Calculations on GaAlN2 (R3m) (+2% biaxial strain in the (0001) plane) with PBEsol yield an energy relative to the unstrained cell of 12.02 meV/atom and a mean in-plane stress, positive in tension of 8.674 GPa.
Calculations on InGa<sub>5</sub>Sb<sub>6</sub> (R3, No. 146) ((0001) in-plane biaxial strain of -1%) with r2SCAN yield an energy relative to the unstrained cell of 2.314 meV/atom and a mean in-plane stress, positive in tension of -1.277 GPa.
With r2SCAN, we obtain for Cd<sub>5</sub>S<sub>3</sub>Se<sub>2</sub> (I-4m2, No. 119) (under uniaxial strain of +2% in the [001] direction) an energy relative to the unstrained cell of 0.865 meV/atom and a uniaxial stress, positive in tension of 0.536 GPa.
Calculations on cubic Laves phase ZrCo<sub>2</sub> (under uniaxial strain of +1.6% in the [001] direction) with EAM (force field) yield an energy relative to the unstrained cell of 1.461 meV/atom and a uniaxial stress, positive in tension of 2.115 GPa.
With optB88-vdW, we obtain for BaSr<sub>3</sub>O<sub>4</sub> (Pm-3m, No. 221) ((001) in-plane biaxial strain of -2%) an energy relative to the unstrained cell of 9.539 meV/atom and a mean in-plane stress, positive in tension of -4.294 GPa.
Calculations on B<sub>2</sub>NP (R3m, No. 160) ((10-10) biaxial strain, ε<sub>∥</sub> = +4.5%, ε<sub>⊥</sub> = 0) with SevenNet-l3i5 (machine-learned potential) yield an energy relative to the unstrained cell of 63.73 meV/atom and a mean in-plane stress, positive in tension of 24.20 GPa.
With PBEsol, we obtain for SnGe<sub>7</sub>C<sub>2</sub> (I-4m2, No. 119) ((100) in-plane biaxial strain of +2%) an energy relative to the unstrained cell of 7.833 meV/atom and a mean in-plane stress, positive in tension of 2.159 GPa.
Calculations on dehydroxylated pyrophyllite (Al<sub>2</sub>Si<sub>4</sub>O<sub>11</sub>) (under uniaxial strain of -0.75% in the [010] direction) with r²SCAN+D3(BJ) yield an energy relative to the unstrained cell of 0.366 meV/atom and a uniaxial stress, positive in tension of -1.222 GPa.
With LDA, we obtain for KNaTiF<sub>6</sub> (P312, No. 149) ((10-10) in-plane biaxial strain of +1%) an energy relative to the unstrained cell of 0.273 meV/atom and a mean in-plane stress, positive in tension of 0.347 GPa.
Calculations on Ga<sub>4</sub>AlBN<sub>6</sub> (R3, No. 146) (under uniaxial strain of +2% in the [0001] direction) with MACE-MPA-0 (machine-learned potential) yield an energy relative to the unstrained cell of 3.680 meV/atom and a uniaxial stress, positive in tension of 5.822 GPa.
Calculations on Ba<sub>2</sub>La<sub>4</sub>SO<sub>7</sub> (R3m, No. 160) ((0001) in-plane biaxial strain of +3%) with GAM yield an energy relative to the unstrained cell of 14.54 meV/atom and a mean in-plane stress, positive in tension of 3.797 GPa.
Calculations on Zn<sub>2</sub>Cd<sub>4</sub>SeTe<sub>5</sub> (P3m1, No. 156) ((0001) in-plane biaxial strain of +3%) with r2SCAN yield an energy relative to the unstrained cell of 13.62 meV/atom and a mean in-plane stress, positive in tension of 2.204 GPa.
With PET-OMAD-S (machine-learned potential), we obtain for Cd3ZnO4 (Pm) (+3.6% shear strain between [001] and [010]) an energy relative to the unstrained cell of 0.997 meV/atom and a shear stress of 0.602 GPa.
With MACE-MPA-0 (machine-learned potential), we obtain for MgZn<sub>3</sub>O<sub>4</sub> (P-43m, No. 215) (under uniaxial strain of -1.5% in the [001] direction) an energy relative to the unstrained cell of 0.526 meV/atom and a uniaxial stress, positive in tension of -0.874 GPa.
Calculations on In<sub>2</sub>Ga<sub>3</sub>As<sub>2</sub>Sb<sub>3</sub> (R3m, No. 160) ((10-10) biaxial strain, ε<sub>∥</sub> = +1%, ε<sub>⊥</sub> = 0) with r²SCAN0 yield an energy relative to the unstrained cell of 2.822 meV/atom and a mean in-plane stress, positive in tension of 1.513 GPa.
Calculations on SnSi<sub>3</sub> (P-6m2, No. 187) (under uniaxial strain of +0.5% in the [0001] direction) with mBEEF yield an energy relative to the unstrained cell of 0.378 meV/atom and a uniaxial stress, positive in tension of 0.941 GPa.